r²SCAN on HSE06 geometries run on 4H-SiC, titanium interstitial, 4H polytype, charge +1, spin 3/2, about C3v symmetry, nucleus: Si with 4 C at 1.88 to 1.89 Å, 3.68 Å from the atom with the most spin, mean of 3 alike finished: Voronoi atomic spin population ρ = 0.015 electrons
PBEsol on HSE06 geometries run on β-Si3N4, silicon vacancy defect, charge -1, spin 1/2, about C1 symmetry, nucleus: Si with 4 N at 1.69 to 1.75 Å, 1.69 Å from the atom with the most spin finished: Voronoi atomic spin population ρ = 0.000 electrons
DD-PBE0 on HSE06 geometries run on zinc-blende SiGe [F-43m], interstitial Si, an ordered alloy, charge +1, spin 1/2, about C1 symmetry, nucleus: Ge with 3 Si at 2.37 to 2.44 Å and 1 Ge at 2.49 Å, 3.5 Å from the atom with the most spin (remark: this charge is never the stable one; sensitive to the k-mesh) finished: Voronoi atomic spin population ρ = 0.103 electrons
r²SCAN on HSE06 geometries run on rock-salt MgO, carbon replacing oxygen, charge +1, spin 3/2, about Oh symmetry, nucleus: C with 6 Mg at 2.25 Å, part of the defect and with the most spin finished: Voronoi atomic spin population ρ = 2.178 electrons
PBEsol on HSE06 geometries run on diamond cubic Si [Fd-3m, No. 227], sulfur–aluminum defect pair (S_{Si}–Al_{Si}), charge 0, spin 1/2, about Cs symmetry, nucleus: Si with 1 S at 2.30 Å and 3 Si at 2.34 to 2.38 Å, 4.16 Å from the atom with the most spin, mean of 2 alike finished: Voronoi atomic spin population ρ = 0.046 electrons
r²SCAN on HSE06 geometries run on hexagonal BN, carbon replacing nitrogen, at the measured lattice, charge 0, spin 1/2, about D3h symmetry, nucleus: C with 3 B at 1.51 Å, part of the defect and with the most spin finished: Voronoi atomic spin population ρ = 0.599 electrons
r²SCAN on HSE06 geometries run on HfZrO4 [Pc], vacancy of Hf next to a vacancy of O, polar orthorhombic phase, Hf and Zr in alternate (001) planes, charge -3, spin 1/2, on the O site with 2 Hf and 1 Zr at a mean 2.11 Å, about C1 symmetry, nucleus: Hf with 6 O at 2.02 to 2.23 Å, 3.54 Å from the atom with the most spin finished: Voronoi atomic spin population ρ = 0.202 electrons
HSE06 run on Si2N2O [Cmc21], vacancy of N, charge -2, spin 1/2, about C1 symmetry, nucleus: Si with 1 O at 1.64 Å and 3 N at 1.68 to 1.75 Å, 3.24 Å from the atom with the most spin finished: Voronoi atomic spin population ρ = 0.018 electrons, l = 0 projected spin population in the atom's PAW sphere = 0.006 electrons, spin-up minus spin-down p occupation in the atom's PAW sphere = 0.007 electrons, d-orbital spin population in the atom's PAW sphere = 0.002 electrons
HSE06 run on rutile SnO2 [P4_2/mnm, No. 136], gallium replacing tin, charge 0, spin 1/2, about C2v symmetry, nucleus: Sn with 6 O at 2.05 to 2.09 Å, 4.84 Å from the atom with the most spin, mean of 4 alike finished: Voronoi atomic spin population ρ = 0.000 electrons
r²SCAN on HSE06 geometries run on β-Ga2O3 [C2/m, No. 12], vacancy–fluorine defect pair (v_{Ga}–F_{O}), charge -1, spin 1/2, on the Ga site with 4 O at a mean 1.84 Å and the O site with 3 Ga at a mean 1.91 Å, about Cs symmetry, nucleus: F with 2 Ga at 1.95 to 1.96 Å, part of the defect, 6.31 Å from the atom with the most spin finished: Voronoi atomic spin population ρ = 0.000 electrons
r²SCAN on HSE06 geometries run on wurtzite AlN [P63mc], interstitial N, charge +2, spin 1/2, about C1 symmetry, nucleus: N with 4 Al at 1.82 to 1.91 Å, 2.84 Å from the atom with the most spin finished: Voronoi atomic spin population ρ = 0.033 electrons
r²SCAN on HSE06 geometries run on monoclinic HfO2 [P21/c], C on O's site next to N on O's site, charge +2, spin 1/2, on the O site with 3 Hf at a mean 2.08 Å and the O site with 3 Hf at a mean 2.08 Å, about C1 symmetry, nucleus: Hf with 6 O at 2.03 to 2.21 Å and 1 N at 2.37 Å, 3.5 Å from the atom with the most spin finished: Voronoi atomic spin population ρ = 0.020 electrons
DD-PBE0 on HSE06 geometries run on quartz (SiO2) [P3_221, No. 154], iridium replacing silicon, charge +2, spin 1/2, about C2 symmetry, nucleus: Si with 4 O at 1.58 to 1.74 Å, 3.23 Å from the atom with the most spin, mean of 2 alike finished: Voronoi atomic spin population ρ = 0.000 electrons
HSE06 run on ZnGaInO4 [P2/m, No. 10], osmium replacing gallium, Ga and Zn ordered in rows, charge +2, spin 1/2, about Cs symmetry, nucleus: Os with 5 O at 1.82 to 2.06 Å, part of the defect and with the most spin finished: Voronoi atomic spin population ρ = 0.679 electrons, l = 0 projected spin population in the atom's PAW sphere = 0.036 electrons, spin-up minus spin-down p occupation in the atom's PAW sphere = 0.004 electrons, d-orbital spin population in the atom's PAW sphere = 0.686 electrons, f-orbital spin population in the atom's PAW sphere = -0.005 electrons
r²SCAN on HSE06 geometries run on HfSiO4 [I4_1/amd, No. 141], oxygen vacancy defect, charge -3, spin 1/2, about Cs symmetry, nucleus: Si with 3 O at 1.77 to 1.78 Å and 1 Hf at 2.53 Å, 2.53 Å from the atom with the most spin (remark: the state is in doubt) finished: Voronoi atomic spin population ρ = 0.225 electrons
HSE06 run on wurtzite GaN [P6_3mc, No. 186], tungsten interstitial, charge +3, spin 1/2, about Cs symmetry, nucleus: W with 5 N at 1.97 to 2.49 Å and 1 Ga at 2.40 Å, part of the defect and with the most spin finished: Voronoi atomic spin population ρ = 0.852 electrons, l = 0 projected spin population in the atom's PAW sphere = 0.052 electrons, d-orbital spin population in the atom's PAW sphere = 0.772 electrons, f-orbital spin population in the atom's PAW sphere = -0.001 electrons
HSE06 run on zinc-blende GaAs, arsenic vacancy defect, charge +2, spin 1/2, about C3v symmetry, nucleus: Ga with 3 As at 2.41 to 2.42 Å, with the most spin, mean of 3 alike (remark: this charge is never the stable one) finished: Voronoi atomic spin population ρ = 0.194 electrons, l = 0 projected spin population in the atom's PAW sphere = 0.008 electrons, spin-up minus spin-down p occupation in the atom's PAW sphere = 0.078 electrons, d-orbital spin population in the atom's PAW sphere = 0.001 electrons
HSE06 run on hexagonal La2O3 [P-3m1], vacancy of La, charge -2, spin 1/2, about Cs symmetry, nucleus: La with 7 O at 2.29 to 2.93 Å, 4.86 Å from the atom with the most spin (remark: this charge is never the stable one; the state is in doubt) finished: Voronoi atomic spin population ρ = 0.010 electrons, l = 0 projected spin population in the atom's PAW sphere = 0.001 electrons, spin-up minus spin-down p occupation in the atom's PAW sphere = 0.006 electrons, d-orbital spin population in the atom's PAW sphere = 0.002 electrons, f-orbital spin population in the atom's PAW sphere = 0.001 electrons